Calculations on a neutral vacancy on the aluminum sublattice in MgCu2-type CaAl2 (24-atom cell) with LDA yield a density of states N(E) averaged over approximately EF ± 0.4 eV of 0.494 states/eV per atom. With PBEsol, we obtain for scandium at the tantalum position (site 1 of 4) in TaSiC2 in No. 156 (1 in 12) (remark: doubtful: the average over energy may be far from the value at the Fermi level itself, and can even change the other way) a density of states N(E) averaged over approximately EF ± 0.4 eV of 0.242 states/eV per atom.